Calculated properties

Task: estimate the HSE06 result for Cd4Te3Se (space group No. 121).
Answer: computed energy band gap 1.48 eV

Q: What does r2SCAN+rVV10 give for the (10-2) surface of K6Si2O7 (space group P21/c)?
A: The electron affinity (semilocal DFT) is -0.42 eV and the ionization potential (semilocal DFT) is 3.83 eV.

Task: estimate the r2SCANh result for Rb12Li5AuAl6H36 (space group R-3) (no spin).
Answer: computed energy band gap 2.71 eV

Task: estimate the HSE06 result for wurtzite-derived MoZn3N4.
Answer: computed smallest direct gap 3.55 eV

Task: estimate the r2SCAN result for Co5MgY12 (space group No. 71).
Answer: maximum magnetic moment on an individual atom 1.50 Bohr magnetons, saturation magnetic polarisation Js 0.00 T, unsigned degree of spin polarisation at EF 0.00 % and min(E_non-FM) − EFM -21 meV per magnetic atom

Q: What does r2SCAN give for the Fe3MnTa2 (21-30) surface (space group No. 194)?
A: The E_surf is 2.90 J m⁻².

Q: What does r2SCAN+rVV10 give for In15VSb8P8 (space group No. 5)?
A: The cell volume per atom is 29.3 Å³ per atom.

Task: estimate the r2SCAN result for Ti4CaN6 (space group No. 63).
Answer: ΔEf -1.68 eV atom⁻¹

Q: What does r2SCAN give for AlHg2AgTe4 (space group No. 121) (face: (0 0 1))?
A: The area-weighted mean surface energy from the Wulff construction is 0.19 J m⁻², the largest {hkl} Wulff area fraction is 48 %, the flatness of the minimum-surface-energy crystal shape is 1.57, the elongation of the equilibrium crystal habit is 1, the degree of sphericity of the equilibrium crystal habit is 0.88 and the E_form (5 nm NP) is -0.262 eV atom⁻¹.

Q: What does HSE06 give for HfCa2O4 (space group No. 55)?
A: The computed energy band gap is 5.47 eV.

Q: What does r2SCAN give for GaIn3Rh4 (space group No. 123)?
A: The ΔEf is -0.56 eV atom⁻¹.

Task: estimate the r2SCAN result for the Ga3CuAs2Te2 (001) surface (space group No. 115) (remark: on (001), next to Cu and Te).
Answer: H2 dissociation barrier starting from the gas-phase molecule at the r2SCAN level 1.679 eV, E_ads(dissociated H2, adjacent fragments, r2SCAN) 1.62 eV and TS energy for H2 bond scission calculated with the r2SCAN meta-GGA 1.68 eV

Q: What does r2SCAN+rVV10 give for GaPt4BaGe (space group No. 65)?
A: The shear modulus is 58 GPa and the Young's modulus of elasticity is 156 GPa.

Q: What does the study of doping limits (r2SCAN, against HSE06's band edges) give for Mg3BN3 (space group P63/mmc)?
A: The n-type Fermi-level limit below EC is -0.96 eV, the p-type Fermi level limit above Ev is 0.67 eV and the lesser of the p-type doping limit above EV and the n-type doping limit below EC is -0.96 eV.

Task: estimate the r2SCAN result for the (10-13) surface of ZrPdZn (space group P63/mmc).
Answer: E_surf 1.62 J m⁻²

Q: What does r2SCAN+rVV10 give for TiMg2N2 (space group No. 164)?
A: The energy barrier for interlayer sliding is 4.19 meV Å⁻² and the interlayer sliding barrier (at the harder gap if there are two) is 4.19 meV Å⁻².